First-principles data

monoclinic LiTa3O8 (lithium tantalum oxide) (C2/c) was studied in r2SCAN, where its average Li Bader charge equals 0.92 e, its average Ta Bader charge equals 3.04 e and its average O Bader charge equals -1.25 e. rhombohedral K4MgCl6 (potassium magnesium chloride) (R-3c) was studied in r2SCAN+rVV10, where its average K Bader charge equals 0.86 e, its average Mg Bader charge equals 1.74 e and its average Cl Bader charge equals -0.86 e. Within r2SCAN, Cs2HfMo3O12 (C2/c) is found to have an average Cs Bader charge of 0.92 e, an average Hf Bader charge of 2.80 e, an average Mo Bader charge of 2.72 e and an average O Bader charge of -1.07 e. Within r2SCAN, triclinic intermetallic Mg2Ga7Al2 (P-1) is found to have an average Mg Bader charge of 1.46 e, an average Ga Bader charge of -0.68 e and an average Al Bader charge of 0.93 e. monoclinic Tl3Al7S12 (thallium aluminum sulfide) (P2_1) was studied in r2SCAN, where its average Tl Bader charge equals 0.66 e, its average Al Bader charge equals 2.35 e and its average S Bader charge equals -1.53 e. orthorhombic CaLaSi3 (calcium lanthanum silicide) (Cmcm) was studied in r2SCAN, where its average Ca Bader charge equals 1.32 e, its average La Bader charge equals 1.37 e and its average Si Bader charge equals -0.90 e. monoclinic Rb2KUTe4 (rubidium potassium uranium telluride) (P2/m) was studied in r2SCAN+rVV10, where its average Rb Bader charge equals 0.78 e, its average K Bader charge equals 0.77 e, its average U Bader charge equals 1.79 e and its average Te Bader charge equals -1.03 e. NiGeS3 (Amm2) was studied in r2SCAN+rVV10, where its average Ni Bader charge equals 0.61 e, its average Ge Bader charge equals 1.35 e and its average S Bader charge equals -0.65 e. rhombohedral Li4In3RhO8 (lithium indium rhodium oxide) (R-3m) was studied in r2SCAN, where its average Li Bader charge equals 0.91 e, its average In Bader charge equals 1.88 e, its average Rh Bader charge equals 1.26 e and its average O Bader charge equals -1.32 e. Within r2SCAN, orthorhombic SrLaCuGe3 (strontium lanthanum copper germanide) (Fmmm) is found to have an average Sr Bader charge of 1.37 e, an average La Bader charge of 1.48 e, an average Cu Bader charge of -0.38 e and an average Ge Bader charge of -0.82 e. FrLaMnSe3 (Cmcm) was studied in r2SCAN+rVV10, where its average Fr Bader charge equals 0.81 e, its average La Bader charge equals 1.84 e, its average Mn Bader charge equals 1.04 e and its average Se Bader charge equals -1.23 e. Within r2SCAN+rVV10, monoclinic C16H8F6O2 (P2_1/c) is found to have an average C Bader charge of 0.29 e, an average H Bader charge of 0.23 e, an average O Bader charge of -1.23 e and an average F Bader charge of -0.67 e. trigonal intermetallic Ti5Ni7 (P-3m1) was studied in r2SCAN, where its average Ti Bader charge equals 1.19 e and its average Ni Bader charge equals -0.85 e. orthorhombic La3ZnO6 (lanthanum zinc oxide) (Cmc2_1) was studied in r2SCAN, where its average La Bader charge equals 2.14 e, its average Zn Bader charge equals 1.28 e and its average O Bader charge equals -1.28 e. Within r2SCAN+rVV10, triclinic C7H7ClN4O (P-1) is found to have an average C Bader charge of 0.38 e, an average H Bader charge of 0.07 e, an average O Bader charge of -1.14 e, an average N Bader charge of -0.45 e and an average Cl Bader charge of -0.21 e. rhombohedral BaNi2Ge (barium nickel germanide) (R-3m) was studied in r2SCAN, where its average Ba Bader charge equals 1.18 e, its average Ni Bader charge equals -0.37 e and its average Ge Bader charge equals -0.43 e. monoclinic Cs2KAcBr6 (cesium potassium actinium bromide) (P2_1/c) was studied in r2SCAN+rVV10, where its average Cs Bader charge equals 0.86 e, its average K Bader charge equals 0.84 e, its average Ac Bader charge equals 2.16 e and its average Br Bader charge equals -0.79 e. Within r2SCAN+rVV10, monoclinic K2Tl3GaBr6 (potassium thallium gallium bromide) (C2/m) is found to have an average K Bader charge of 0.83 e, an average Tl Bader charge of 0.67 e, an average Ga Bader charge of 0.67 e and an average Br Bader charge of -0.72 e. Within r2SCAN, Mn2FeZn (P4mm) is found to have an average Mn Bader charge of 0.16 e, an average Fe Bader charge of -0.06 e and an average Zn Bader charge of -0.27 e. monoclinic intermetallic Sc3RhGa3 (C2/m) was studied in r2SCAN, where its average Sc Bader charge equals 1.55 e, its average Rh Bader charge equals -1.48 e and its average Ga Bader charge equals -1.05 e. Within r2SCAN, tetragonal intermetallic LaAg2Ga2 (P4/nmm) is found to have an average La Bader charge of 1.57 e, an average Ag Bader charge of -0.69 e and an average Ga Bader charge of -0.10 e. tetragonal intermetallic BaPtPb3 (I4mm) was studied in r2SCAN, where its average Ba Bader charge equals 1.29 e, its average Pt Bader charge equals -1.06 e and its average Pb Bader charge equals -0.08 e. orthorhombic intermetallic Y4Ag3Zn (Pmm2) was studied in r2SCAN, where its average Y Bader charge equals 1.56 e, its average Ag Bader charge equals -1.60 e and its average Zn Bader charge equals -1.41 e. monoclinic Sr3Co2O6 (strontium cobalt oxide) (C2) was studied in r2SCAN+U, where its average Sr Bader charge equals 1.59 e, its average Co Bader charge equals 1.47 e and its average O Bader charge equals -1.28 e. Within r2SCAN+rVV10, C15H10N2S (P-1) is found to have an average C Bader charge of 0.10 e, an average H Bader charge of 0.10 e, an average N Bader charge of -1.34 e and an average S Bader charge of 0.21 e. Na2GeO2(OH)2·5H2O (P21) was studied in r2SCAN+rVV10, where its average Na Bader charge equals 0.89 e, its average Ge Bader charge equals 2.43 e, its average O Bader charge equals -1.30 e and its average H Bader charge equals 0.62 e. Within r2SCAN, monoclinic K2PbCdF6 (potassium lead cadmium fluoride) (P2_1/c) is found to have an average K Bader charge of 0.89 e, an average Pb Bader charge of 1.59 e, an average Cd Bader charge of 1.49 e and an average F Bader charge of -0.81 e. Within r2SCAN, monoclinic Tl2HgNp3O12 (thallium mercury neptunium oxide) (C2/m) is found to have an average Tl Bader charge of 0.86 e, an average Hg Bader charge of 1.10 e, an average Np Bader charge of 2.93 e and an average O Bader charge of -0.97 e. Within r2SCAN+rVV10, CaCdI4 (C2/m) is found to have an average Ca Bader charge of 1.51 e, an average Cd Bader charge of 0.91 e and an average I Bader charge of -0.61 e. Within r2SCAN, MgPdAu2 (P4/mmm) is found to have an average Mg Bader charge of 1.63 e, an average Pd Bader charge of -0.39 e and an average Au Bader charge of -0.62 e. Within r2SCAN+rVV10, orthorhombic intermetallic RhBi2 (Pnnm) is found to have an average Rh Bader charge of -0.54 e and an average Bi Bader charge of 0.27 e. orthorhombic intermetallic Zr6Co5Ru (Cmmm) was studied in r2SCAN, where its average Zr Bader charge equals 1.38 e, its average Co Bader charge equals -1.28 e and its average Ru Bader charge equals -1.90 e.